Computed values

formula, space group, method, magnetization M [μB per atom]
B2 Ca2 Ni5, "R-3m, No. 166", DFT (r2SCAN), 0.00
Ti3Ni3BP2, P-62m, DFT (r2SCAN), 0.00
K1 O3 Se1 Tl1, "P-3, No. 147", DFT (r2SCAN), 0.00
cadmium metaarsenate, "P-31m, No. 162", r2SCAN+rVV10, 0.00